When orthorhombic ZrTaSi2Te2 in No. 74 is calculated with r²SCAN+D3(BJ), the mean distance from Zr to its 8 nearest neighbours is 2.818 Å.
We ran HSE06 on pseudowollastonite-type SrSiO3 (-0.8% biaxial strain in the (100) plane) and found that its theoretical band gap is 6.45 eV.
We ran r2SCAN on cubic AgSnSb in No. 216 (remark: doubtful: differences from other cells or methods may come from unequal k-meshes, smearings or other settings) and found that its lowest optical phonon at the zone centre (negative if imaginary) is 21.34 cm⁻¹.
We ran PBEsol on tetragonal Y2ZrP3 in No. 139 (+1% biaxial strain in the (001) plane) (remark: without LO-TO splitting) and found that its highest zone-center phonon frequency is 341 cm⁻¹.
We ran r2SCAN on orthorhombic ordered In0.8Ga0.2Sb in No. 44 (+1.2% biaxial strain in the (001) plane) and found that its energy relative to the unstrained cell is 1.883 meV/atom and its mean in-plane stress, positive in tension is 0.740 GPa.
We ran PBEsol on orthorhombic Ag2SiSeTe2 in No. 36 and found that its shear modulus (Hill average) is 14.83 GPa, its Young's modulus (Hill average) is 40.56 GPa, its Poisson's ratio (Hill average) is 0.368, its longitudinal speed of sound in a polycrystal is 3.487 km/s and its transverse speed of sound in a polycrystal is 1.594 km/s.
We ran PBEsol+SOC on monoclinic LuGdO4 in No. 8 and found that its theoretical band gap is 2.82 eV.
When trigonal Na6O2S in No. 162 is calculated with MACE-MPA-0 (machine-learned potential), the bulk modulus is 26 GPa.